First-principles data

We ran rVV10 on ZnGe3O4 [Pmm2] and found that its conduction-band effective mass is 0.80 m₀.
When BiSbSe3 [Pmn21] is calculated with r2SCAN+D3(BJ), the conduction-band effective mass is 0.34 m₀.
We ran r²SCAN on KRb2BP2 [I4/mmm] and found that its conduction-band effective mass is 0.49 m₀.
We ran LDA on KBO2 [C2/m] and found that its conduction-band effective mass is 0.54 m₀.
When Cd2BN2Cl [C2/c] is calculated with GGA-PBEsol, the conduction-band effective mass is 0.40 m₀.
When B4As3P [P-43m] is calculated with r²SCAN, the conduction-band effective mass is 0.30 m₀.
When ScSi2NbO8 [I-4m2] is calculated with GGA-PBEsol, the conduction-band effective mass is 1.86 m₀.
When NaScPoTe [R-3m] is calculated with r²SCAN, the conduction-band effective mass is 0.60 m₀.
When NbOsP [F-43m] is calculated with HSE, the conduction-band effective mass is 0.28 m₀.
When ordered Cs1.5Rb0.5N3Cl [P4] is calculated with LDA, the conduction-band effective mass is 1.52 m₀.
When Sn3As2S6 [P-3] is calculated with TM, the conduction-band effective mass is 0.48 m₀.
When ordered Cs0.5K0.5MgSb [P4mm] is calculated with r²SCAN, the conduction-band effective mass is 0.30 m₀.
When BiSbSe2Te [P2_1/m] is calculated with HSE06+D3(BJ), the conduction-band effective mass is 0.13 m₀.
We ran r²SCAN on BaCdB2O5 [C2] and found that its conduction-band effective mass is 0.55 m₀.
When PbPo [F-43m] is calculated with OFR2 (remark: doubtful: the gap is so narrow that the bands may be inverted), the conduction-band effective mass is 0.49 m₀.
We ran BLYP on K2Li2SSe [P4mm] and found that its conduction-band effective mass is 0.31 m₀.
We ran r²SCAN on Cs2TeI3Cl3 [Fmm2] and found that its conduction-band effective mass is 0.48 m₀.
When BeCd2ZnTe4 [R3m] is calculated with SOGGA, the conduction-band effective mass is 0.10 m₀.
When Sr3CdS4 [Pm-3m] is calculated with mBEEF, the conduction-band effective mass is 0.12 m₀.
We ran SG4 on LaSbO4 [I4_1/a] and found that its conduction-band effective mass is 0.46 m₀.
When ordered In0.25Al0.75P0.5Sb0.5 [Amm2] is calculated with GGA-PBEsol (remark: doubtful: the gap is so narrow that the bands may be inverted), the conduction-band effective mass is 0.12 m₀.
When Mg2SnGeAs4 [I-4] is calculated with TM, the conduction-band effective mass is 0.09 m₀.
When Na2MnSnTe4 [P-4] is calculated with GGA-PBEsol, the conduction-band effective mass is 0.65 m₀.
When Sr2AuP [Fm-3m] is calculated with MS2, the conduction-band effective mass is 0.16 m₀.